First-principles data

rev-vdW-DF2 predicts that PtPdSe4 in C2/m has an E_f of -0.29 eV atom⁻¹. optB86b-vdW predicts that MgBeSi2As4 in I-4 (remark: doubtful: it includes the strain energy of another functional's geometry) has an E_f of -0.21 eV atom⁻¹.